Simulation summary

Calculations on the argon–barium neutral-atom pair in isolation (pair energy minus the sum of the isolated-atom energies, lowest state found) with scalar-relativistic CCSD(T) (remark: not checked against measurements) yield a potential energy of interaction with the atoms 0.9 Å apart of 274.1 eV, a potential energy of interaction with the atoms 1 Å apart of 192.1 eV, a potential energy of interaction with the atoms 1.1 Å apart of 135.2 eV, a potential energy of interaction with the atoms 1.2 Å apart of 94.90 eV, a potential energy of interaction with the atoms 1.3 Å apart of 67.48 eV and a potential energy of interaction with the atoms 1.4 Å apart of 48.97 eV.
Calculations on the manganese–antimony neutral-atom pair in isolation (pair energy minus the sum of the isolated-atom energies, lowest state found) with scalar-relativistic CCSD(T) (remark: not checked against measurements) yield a potential energy of interaction with the atoms 0.8 Å apart of 391.8 eV, a potential energy of interaction with the atoms 0.9 Å apart of 254.9 eV, a potential energy of interaction with the atoms 1 Å apart of 168.1 eV, a potential energy of interaction with the atoms 1.1 Å apart of 110.5 eV, a potential energy of interaction with the atoms 1.2 Å apart of 72.29 eV and a potential energy of interaction with the atoms 1.3 Å apart of 47.97 eV.
Calculations on the sulfur–selenium neutral-atom pair in isolation (pair energy minus the sum of the isolated-atom energies, lowest state found) with scalar-relativistic r²SCAN (remark: not checked against measurements) yield a potential energy of interaction with the atoms 0.5 Å apart of 1087.6 eV, a potential energy of interaction with the atoms 0.6 Å apart of 601.1 eV, a potential energy of interaction with the atoms 0.7 Å apart of 352.8 eV, a potential energy of interaction with the atoms 0.8 Å apart of 221.4 eV, a potential energy of interaction with the atoms 0.9 Å apart of 144.8 eV and a potential energy of interaction with the atoms 1 Å apart of 95.56 eV.
With scalar-relativistic Hartree-Fock, we obtain for an isolated pair of neutral O and Xe atoms (lowest electronic state found, relative to the separate atoms) (remark: not checked against measurements) a potential energy of interaction with the atoms 1.1 Å apart of 46.47 eV, a potential energy of interaction with the atoms 1.2 Å apart of 28.02 eV, a potential energy of interaction with the atoms 1.3 Å apart of 16.97 eV, a potential energy of interaction with the atoms 1.4 Å apart of 10.50 eV, a potential energy of interaction with the atoms 1.5 Å apart of 6.823 eV and a potential energy of interaction with the atoms 1.6 Å apart of 4.831 eV.
With scalar-relativistic ωB97M-V, we obtain for the germanium–thallium neutral-atom pair in isolation (pair energy minus the sum of the isolated-atom energies, lowest state found) (remark: not checked against measurements; lacks spin-orbit coupling, which matters here) a potential energy of interaction with the atoms 1.1 Å apart of 136.4 eV, a potential energy of interaction with the atoms 1.2 Å apart of 86.16 eV, a potential energy of interaction with the atoms 1.3 Å apart of 54.93 eV, a potential energy of interaction with the atoms 1.4 Å apart of 35.18 eV, a potential energy of interaction with the atoms 1.5 Å apart of 22.49 eV and a potential energy of interaction with the atoms 1.6 Å apart of 14.23 eV.
Calculations on the nitrogen–molybdenum neutral-atom pair in isolation (pair energy minus the sum of the isolated-atom energies, lowest state found) with scalar-relativistic MP2 (remark: not checked against measurements) yield a potential energy of interaction with the atoms 0.3 Å apart of 2383.2 eV, a potential energy of interaction with the atoms 0.35 Å apart of 1618.7 eV, a potential energy of interaction with the atoms 0.4 Å apart of 1137.1 eV, a potential energy of interaction with the atoms 0.45 Å apart of 824.0 eV, a potential energy of interaction with the atoms 0.5 Å apart of 612.0 eV and a potential energy of interaction with the atoms 0.6 Å apart of 349.4 eV.
With scalar-relativistic Hartree-Fock, we obtain for the tin–hafnium neutral-atom pair in isolation (pair energy minus the sum of the isolated-atom energies, lowest state found) (remark: not checked against measurements) a potential energy of interaction with the atoms 0.4 Å apart of 7998.1 eV, a potential energy of interaction with the atoms 0.45 Å apart of 5501.9 eV, a potential energy of interaction with the atoms 0.5 Å apart of 3895.2 eV, a potential energy of interaction with the atoms 0.6 Å apart of 2110.4 eV, a potential energy of interaction with the atoms 0.7 Å apart of 1210.4 eV and a potential energy of interaction with the atoms 0.8 Å apart of 713.3 eV.
Calculations on the niobium–bismuth neutral-atom pair in isolation (pair energy minus the sum of the isolated-atom energies, lowest state found) with scalar-relativistic MP2 (remark: not checked against measurements; lacks spin-orbit coupling, which matters here) yield a potential energy of interaction with the atoms 1.1 Å apart of 197.1 eV, a potential energy of interaction with the atoms 1.2 Å apart of 132.1 eV, a potential energy of interaction with the atoms 1.3 Å apart of 89.42 eV, a potential energy of interaction with the atoms 1.4 Å apart of 60.50 eV, a potential energy of interaction with the atoms 1.6 Å apart of 26.56 eV and a potential energy of interaction with the atoms 1.8 Å apart of 10.32 eV.
Calculations on the magnesium–palladium neutral-atom pair in isolation (pair energy minus the sum of the isolated-atom energies, lowest state found) with scalar-relativistic ωB97M-V (remark: not checked against measurements) yield a potential energy of interaction with the atoms 1.1 Å apart of 59.78 eV, a potential energy of interaction with the atoms 1.2 Å apart of 37.50 eV, a potential energy of interaction with the atoms 1.3 Å apart of 23.42 eV, a potential energy of interaction with the atoms 1.4 Å apart of 14.52 eV, a potential energy of interaction with the atoms 1.5 Å apart of 8.832 eV and a potential energy of interaction with the atoms 1.6 Å apart of 5.154 eV.
With scalar-relativistic PBE0, we obtain for an isolated pair of neutral Cd and Te atoms (lowest electronic state found, relative to the separate atoms) (remark: not checked against measurements) a potential energy of interaction with the atoms 1.4 Å apart of 48.34 eV, a potential energy of interaction with the atoms 1.5 Å apart of 31.43 eV, a potential energy of interaction with the atoms 1.6 Å apart of 20.35 eV, a potential energy of interaction with the atoms 1.8 Å apart of 8.060 eV, a potential energy of interaction with the atoms 2 Å apart of 2.557 eV and a potential energy of interaction with the atoms 2.2 Å apart of 0.212 eV.
Calculations on the hydrogen–molybdenum neutral-atom pair in isolation (pair energy minus the sum of the isolated-atom energies, lowest state found) with scalar-relativistic r²SCAN (remark: not checked against measurements) yield a potential energy of interaction with the atoms 0.05 Å apart of 8004.6 eV, a potential energy of interaction with the atoms 0.07 Å apart of 5011.1 eV, a potential energy of interaction with the atoms 0.1 Å apart of 2934.3 eV, a potential energy of interaction with the atoms 0.125 Å apart of 2036.6 eV, a potential energy of interaction with the atoms 0.15 Å apart of 1478.3 eV and a potential energy of interaction with the atoms 0.2 Å apart of 861.4 eV.
Calculations on an isolated pair of neutral Ge and Pt atoms (lowest electronic state found, relative to the separate atoms) with scalar-relativistic MP2 (remark: not checked against measurements; lacks spin-orbit coupling, which matters here) yield a potential energy of interaction with the atoms 1 Å apart of 195.4 eV, a potential energy of interaction with the atoms 1.1 Å apart of 121.2 eV, a potential energy of interaction with the atoms 1.2 Å apart of 73.57 eV, a potential energy of interaction with the atoms 1.3 Å apart of 43.41 eV, a potential energy of interaction with the atoms 1.4 Å apart of 24.37 eV and a potential energy of interaction with the atoms 1.5 Å apart of 12.30 eV.
Calculations on the neon–rhenium neutral-atom pair in isolation (pair energy minus the sum of the isolated-atom energies, lowest state found) with scalar-relativistic Hartree-Fock (remark: not checked against measurements; lacks spin-orbit coupling, which matters here) yield a potential energy of interaction with the atoms 2.6 Å apart of 0.470 eV, a potential energy of interaction with the atoms 2.8 Å apart of 0.292 eV, a potential energy of interaction with the atoms 3 Å apart of 0.182 eV and a potential energy of interaction with the atoms 3.25 Å apart of 0.101 eV.
Calculations on an isolated pair of neutral La and Os atoms (lowest electronic state found, relative to the separate atoms) with scalar-relativistic MP2 (remark: not checked against measurements) yield a potential energy of interaction with the atoms 0.4 Å apart of 8955.9 eV, a potential energy of interaction with the atoms 0.9 Å apart of 514.2 eV and a potential energy of interaction with the atoms 1 Å apart of 314.5 eV.
Calculations on the barium–rhenium neutral-atom pair in isolation (pair energy minus the sum of the isolated-atom energies, lowest state found) with scalar-relativistic PBE0 (remark: not checked against measurements) yield a potential energy of interaction with the atoms 0.9 Å apart of 509.9 eV, a potential energy of interaction with the atoms 1 Å apart of 321.5 eV and a potential energy of interaction with the atoms 1.1 Å apart of 204.3 eV.
With scalar-relativistic ωB97M-V, we obtain for the krypton–rhodium neutral-atom pair in isolation (pair energy minus the sum of the isolated-atom energies, lowest state found) (remark: not checked against measurements) a potential energy of interaction with the atoms 1.3 Å apart of 48.45 eV, a potential energy of interaction with the atoms 1.4 Å apart of 31.40 eV, a potential energy of interaction with the atoms 1.5 Å apart of 20.35 eV, a potential energy of interaction with the atoms 1.6 Å apart of 13.12 eV, a potential energy of interaction with the atoms 1.8 Å apart of 4.988 eV and a potential energy of interaction with the atoms 2 Å apart of 1.512 eV.
With scalar-relativistic r²SCAN, we obtain for an isolated pair of neutral B and Re atoms (lowest electronic state found, relative to the separate atoms) (remark: not checked against measurements; lacks spin-orbit coupling, which matters here) a potential energy of interaction with the atoms 0.7 Å apart of 188.9 eV, a potential energy of interaction with the atoms 0.8 Å apart of 111.1 eV, a potential energy of interaction with the atoms 0.9 Å apart of 65.99 eV, a potential energy of interaction with the atoms 1 Å apart of 39.06 eV, a potential energy of interaction with the atoms 1.1 Å apart of 22.26 eV and a potential energy of interaction with the atoms 1.2 Å apart of 11.67 eV.
Calculations on a free pair of neutral molybdenum atoms (pair energy minus the sum of the isolated-atom energies, lowest state found) with scalar-relativistic CCSD(T) (remark: not checked against measurements; less sure, as one determinant describes the pair poorly) yield a potential energy of interaction with the atoms 1.6 Å apart of 1.164 eV and a potential energy of interaction with the atoms 1.8 Å apart of -2.791 eV.
Calculations on the ruthenium–thallium neutral-atom pair in isolation (pair energy minus the sum of the isolated-atom energies, lowest state found) with scalar-relativistic MP2 (remark: not checked against measurements; lacks spin-orbit coupling, which matters here) yield a potential energy of interaction with the atoms 1.1 Å apart of 185.8 eV, a potential energy of interaction with the atoms 1.2 Å apart of 121.8 eV, a potential energy of interaction with the atoms 1.3 Å apart of 80.03 eV, a potential energy of interaction with the atoms 1.4 Å apart of 52.21 eV, a potential energy of interaction with the atoms 2 Å apart of 1.715 eV and a potential energy of interaction with the atoms 2.2 Å apart of -1.141 eV.
Calculations on the vanadium–xenon neutral-atom pair in isolation (pair energy minus the sum of the isolated-atom energies, lowest state found) with scalar-relativistic Hartree-Fock (remark: not checked against measurements) yield a potential energy of interaction with the atoms 2.2 Å apart of 3.433 eV, a potential energy of interaction with the atoms 2.4 Å apart of 1.977 eV, a potential energy of interaction with the atoms 2.6 Å apart of 1.260 eV, a potential energy of interaction with the atoms 2.8 Å apart of 0.907 eV and a potential energy of interaction with the atoms 3 Å apart of 0.703 eV.
Calculations on an isolated pair of neutral B and Sb atoms (lowest electronic state found, relative to the separate atoms) with scalar-relativistic CCSD(T) (remark: not checked against measurements) yield a potential energy of interaction with the atoms 0.4 Å apart of 1016.7 eV, a potential energy of interaction with the atoms 0.45 Å apart of 754.5 eV, a potential energy of interaction with the atoms 0.5 Å apart of 568.3 eV, a potential energy of interaction with the atoms 0.6 Å apart of 326.5 eV, a potential energy of interaction with the atoms 0.7 Å apart of 192.2 eV and a potential energy of interaction with the atoms 0.8 Å apart of 117.4 eV.
With scalar-relativistic CCSD(T), we obtain for the beryllium–carbon neutral-atom pair in isolation (pair energy minus the sum of the isolated-atom energies, lowest state found) (remark: not checked against measurements) a potential energy of interaction with the atoms 0.6 Å apart of 48.74 eV, a potential energy of interaction with the atoms 0.7 Å apart of 31.99 eV, a potential energy of interaction with the atoms 0.8 Å apart of 20.96 eV, a potential energy of interaction with the atoms 0.9 Å apart of 13.23 eV, a potential energy of interaction with the atoms 1 Å apart of 8.017 eV and a potential energy of interaction with the atoms 1.1 Å apart of 4.369 eV.
Calculations on the oxygen–vanadium neutral-atom pair in isolation (pair energy minus the sum of the isolated-atom energies, lowest state found) with scalar-relativistic PBE0 (remark: not checked against measurements) yield a potential energy of interaction with the atoms 0.4 Å apart of 800.5 eV, a potential energy of interaction with the atoms 0.45 Å apart of 585.5 eV, a potential energy of interaction with the atoms 0.5 Å apart of 425.8 eV, a potential energy of interaction with the atoms 0.6 Å apart of 223.3 eV, a potential energy of interaction with the atoms 0.7 Å apart of 117.2 eV and a potential energy of interaction with the atoms 0.8 Å apart of 62.65 eV.
Calculations on the strontium–ruthenium neutral-atom pair in isolation (pair energy minus the sum of the isolated-atom energies, lowest state found) with scalar-relativistic LDA (remark: not checked against measurements) yield a potential energy of interaction with the atoms 0.8 Å apart of 498.0 eV, a potential energy of interaction with the atoms 0.9 Å apart of 302.3 eV, a potential energy of interaction with the atoms 1 Å apart of 182.6 eV, a potential energy of interaction with the atoms 1.1 Å apart of 110.7 eV, a potential energy of interaction with the atoms 1.2 Å apart of 67.09 eV and a potential energy of interaction with the atoms 1.3 Å apart of 40.03 eV.
With scalar-relativistic LDA, we obtain for the neon–gallium neutral-atom pair in isolation (pair energy minus the sum of the isolated-atom energies, lowest state found) (remark: not checked against measurements) a potential energy of interaction with the atoms 2.8 Å apart of -0.048 eV.
Calculations on an isolated pair of neutral Cr and Nb atoms (lowest electronic state found, relative to the separate atoms) with scalar-relativistic PBE0 (remark: not checked against measurements) yield a potential energy of interaction with the atoms 0.25 Å apart of 10102.4 eV, a potential energy of interaction with the atoms 0.3 Å apart of 6707.6 eV, a potential energy of interaction with the atoms 0.35 Å apart of 4462.6 eV, a potential energy of interaction with the atoms 0.4 Å apart of 3096.4 eV, a potential energy of interaction with the atoms 0.45 Å apart of 2223.8 eV and a potential energy of interaction with the atoms 0.5 Å apart of 1629.6 eV.
With scalar-relativistic PBE0, we obtain for the lithium–niobium neutral-atom pair in isolation (pair energy minus the sum of the isolated-atom energies, lowest state found) (remark: not checked against measurements) a potential energy of interaction with the atoms 0.8 Å apart of 67.46 eV, a potential energy of interaction with the atoms 0.9 Å apart of 43.30 eV, a potential energy of interaction with the atoms 1 Å apart of 27.82 eV, a potential energy of interaction with the atoms 1.1 Å apart of 17.94 eV, a potential energy of interaction with the atoms 1.2 Å apart of 11.75 eV and a potential energy of interaction with the atoms 1.3 Å apart of 7.929 eV.
With scalar-relativistic PBE0, we obtain for the technetium–lanthanum neutral-atom pair in isolation (pair energy minus the sum of the isolated-atom energies, lowest state found) (remark: not checked against measurements) a potential energy of interaction with the atoms 0.8 Å apart of 646.9 eV, a potential energy of interaction with the atoms 0.9 Å apart of 406.9 eV, a potential energy of interaction with the atoms 1 Å apart of 254.0 eV, a potential energy of interaction with the atoms 1.1 Å apart of 156.4 eV, a potential energy of interaction with the atoms 1.2 Å apart of 94.95 eV and a potential energy of interaction with the atoms 1.3 Å apart of 56.52 eV.
With scalar-relativistic PBE0, we obtain for the gallium–osmium neutral-atom pair in isolation (pair energy minus the sum of the isolated-atom energies, lowest state found) (remark: not checked against measurements; lacks spin-orbit coupling, which matters here) a potential energy of interaction with the atoms 1 Å apart of 172.7 eV, a potential energy of interaction with the atoms 1.1 Å apart of 108.1 eV, a potential energy of interaction with the atoms 1.2 Å apart of 68.40 eV, a potential energy of interaction with the atoms 1.3 Å apart of 43.61 eV, a potential energy of interaction with the atoms 1.4 Å apart of 27.69 eV and a potential energy of interaction with the atoms 1.5 Å apart of 16.79 eV.
Calculations on the selenium–molybdenum neutral-atom pair in isolation (pair energy minus the sum of the isolated-atom energies, lowest state found) with scalar-relativistic PBE0 (remark: not checked against measurements) yield a potential energy of interaction with the atoms 2.2 Å apart of -3.008 eV.
With scalar-relativistic MP2, we obtain for the copper–rhodium neutral-atom pair in isolation (pair energy minus the sum of the isolated-atom energies, lowest state found) (remark: not checked against measurements) a potential energy of interaction with the atoms 0.8 Å apart of 335.8 eV, a potential energy of interaction with the atoms 0.9 Å apart of 203.6 eV, a potential energy of interaction with the atoms 1 Å apart of 125.1 eV, a potential energy of interaction with the atoms 1.1 Å apart of 76.79 eV, a potential energy of interaction with the atoms 1.2 Å apart of 46.85 eV and a potential energy of interaction with the atoms 1.3 Å apart of 28.22 eV.
Calculations on the scandium–palladium neutral-atom pair in isolation (pair energy minus the sum of the isolated-atom energies, lowest state found) with scalar-relativistic Hartree-Fock (remark: not checked against measurements) yield a potential energy of interaction with the atoms 0.25 Å apart of 9984.4 eV, a potential energy of interaction with the atoms 0.3 Å apart of 6642.0 eV, a potential energy of interaction with the atoms 0.35 Å apart of 4457.0 eV, a potential energy of interaction with the atoms 0.4 Å apart of 3115.8 eV, a potential energy of interaction with the atoms 0.45 Å apart of 2248.2 eV and a potential energy of interaction with the atoms 0.5 Å apart of 1661.6 eV.